{"compound": "PdS", "space_group": "P42/mmc", "system": "(101) surface, 12.1 Å film", "method": "HSE06", "IP [eV]": 6.15}
{"compound": "Cl2 Pt1 Te1", "system": "V_Te× center in a sheet, 32-site supercell", "method": "r2SCAN+D3(BJ)-ATM", "remark": "doubtful", "IP [eV]": 6.95}